First-principles data

At the DFT (PBE) level, Cu₂InY₂ (P4/mbm, #127) shows a crystallographic density D_x of 6.51 g/cm³, an E_hull (compound itself excluded from the hull) of -35 meV atom⁻¹, an E_coh of 3.96 eV per atom and a DOS(E_F) of 0.85 per eV per atom.
At the r2SCAN+rVV10 level, tetragonal CaCl₂ shows a crystallographic density D_x of 2.19 g/cm³, an E_hull (compound itself excluded from the hull) of 13 meV atom⁻¹ and an E_coh of 4.41 eV per atom. Experiment gives CaCl2 (Pnnm) a cohesive energy of 290 kcal/mol (total bonding energy per mole of formula units). Experiment gives CaCl2 (orthorhombic, Pnnm) a density of 2.22 g/cm³.
At the r2SCAN meta-GGA level, AcIn₂La₅ (I4/mmm, #139) shows a crystallographic density D_x of 7.10 g/cm³, an E_hull (compound itself excluded from the hull) of 27 meV atom⁻¹, an E_coh of 3.85 eV per atom and a DOS(E_F) of 1.62 per eV per atom.
At the r2SCAN meta-GGA level, Al₂Ru₂Si (I4/mmm, #139) shows a crystallographic density D_x of 7.20 g/cm³, an E_hull (compound itself excluded from the hull) of 80 meV atom⁻¹, an E_coh of 5.56 eV per atom and a DOS(E_F) of 0.13 per eV per atom.
According to r2SCAN meta-GGA, AgS₂Sc (R3̄m, #166) has a crystallographic density D_x of 4.63 g/cm³ and an E_hull (compound itself excluded from the hull) of 31 meV atom⁻¹.
According to r2SCAN meta-GGA, BeGeLi (F4̄3m, #216) has a crystallographic density D_x of 3.55 g/cm³, an E_hull (compound itself excluded from the hull) of 169 meV atom⁻¹, an E_coh of 3.12 eV per atom and a DOS(E_F) of 0.32 per eV per atom.
According to r2SCAN+rVV10, KSb₂ (C2/m, #12) has a crystallographic density D_x of 4.46 g/cm³, an E_hull (compound itself excluded from the hull) of -11 meV atom⁻¹ and an E_coh of 2.56 eV per atom.
At the r2SCAN meta-GGA level, BiO₄P (I4₁/amd, #141) shows a crystallographic density D_x of 6.43 g/cm³, an E_hull (compound itself excluded from the hull) of 33 meV atom⁻¹ and an E_coh of 4.90 eV per atom. Measurements on BiO4P (P21/m) find a density of 6.323 g/cm³.
According to r2SCAN meta-GGA, double perovskite Ca₂INaO₆ has a crystallographic density D_x of 4.27 g/cm³, an E_hull (compound itself excluded from the hull) of -36 meV atom⁻¹ and an E_coh of 4.34 eV per atom.
At the r2SCAN meta-GGA level, HPbY (P6̄m2, #187) shows a crystallographic density D_x of 8.15 g/cm³, an E_hull (compound itself excluded from the hull) of -8 meV atom⁻¹, an E_coh of 3.75 eV per atom and a DOS(E_F) of 0.222 per eV per atom.
According to r2SCAN meta-GGA, PdO2 (P42/mnm) has a crystallographic density D_x of 7.16 g/cm³, an E_hull (compound itself excluded from the hull) of 47 meV atom⁻¹, an E_coh of 3.66 eV per atom and a DOS(E_F) of 0.64 per eV per atom. Experimentally, it has a density of 7.44 g/cm³ (rutile, powder, pycnometric).
According to r2SCAN meta-GGA, CNNbTi (R3m, #160) has a crystallographic density D_x of 6.64 g/cm³, an E_hull (compound itself excluded from the hull) of 74 meV atom⁻¹, an E_coh of 7.10 eV per atom and a DOS(E_F) of 0.33 per eV per atom.
According to r2SCAN meta-GGA, YZr2 (P6/mmm) has a crystallographic density D_x of 5.84 g/cm³, an E_hull (compound itself excluded from the hull) of 91 meV atom⁻¹, an E_coh of 5.08 eV per atom and a DOS(E_F) of 0.91 per eV per atom.
According to r2SCAN meta-GGA, Cu₄DyMg (F4̄3m, #216) has a crystallographic density D_x of 8.01 g/cm³, an E_hull (compound itself excluded from the hull) of -36 meV atom⁻¹ and a DOS(E_F) of 0.40 per eV per atom.
At the r2SCAN+rVV10 level, Lu₄N₂Se₃ (C2/m, #12) shows a crystallographic density D_x of 8.45 g/cm³, an E_hull (compound itself excluded from the hull) of 45 meV atom⁻¹ and an E_coh of 6.08 eV per atom.
At the r2SCAN+rVV10 level, BrIPd (P2₁/c, #14) shows a crystallographic density D_x of 6.02 g/cm³, an E_hull (compound itself excluded from the hull) of 0 meV atom⁻¹ and an E_coh of 2.80 eV per atom.
At the DFT (PBE) level, BaHfN₂ (P4/nmm, #129) shows a crystallographic density D_x of 7.86 g/cm³, an E_hull (compound itself excluded from the hull) of -123 meV atom⁻¹ and an E_coh of 6.03 eV per atom.
According to r2SCAN+D4, Te₅Zr (Cmcm, #63) has a crystallographic density D_x of 5.87 g/cm³, an E_hull (compound itself excluded from the hull) of -25 meV atom⁻¹ and a DOS(E_F) of 0.02 per eV per atom. Experiment gives it a density of 6.079 g/cm³ (298 K, pycnometry).
According to r2SCAN+rVV10, Cu₃SSe₂ (Cmcm, #63) has a crystallographic density D_x of 5.78 g/cm³, an E_hull (compound itself excluded from the hull) of -19 meV atom⁻¹, an E_coh of 3.71 eV per atom and a DOS(E_F) of 0.31 per eV per atom.
According to r2SCAN meta-GGA, KNbO₆W (P1, #1) has a crystallographic density D_x of 4.83 g/cm³, an E_hull (compound itself excluded from the hull) of 6 meV atom⁻¹ and an E_coh of 6.18 eV per atom.
According to r2SCAN meta-GGA, Rb2Cd2TeO6 (C2/m) has a crystallographic density D_x of 5.59 g/cm³, an E_hull (compound itself excluded from the hull) of -28 meV atom⁻¹ and an E_coh of 3.54 eV per atom.
According to r2SCAN+D4, Cl₄O₃W₂ (C2/m, #12) has a crystallographic density D_x of 5.09 g/cm³, an E_hull (compound itself excluded from the hull) of 22 meV atom⁻¹ and a DOS(E_F) of 0.21 per eV per atom.
According to r2SCAN meta-GGA, B₄Ga₁₁InO₂₄ (Pm, #6) has a crystallographic density D_x of 5.79 g/cm³, an E_hull (compound itself excluded from the hull) of 36 meV atom⁻¹ and an E_coh of 5.34 eV per atom.
At the r2SCAN+rVV10 level, HgNa₂SnTe₄ (I4̄, #82) shows a crystallographic density D_x of 4.88 g/cm³, an E_hull (compound itself excluded from the hull) of 44 meV atom⁻¹ and an E_coh of 2.57 eV per atom.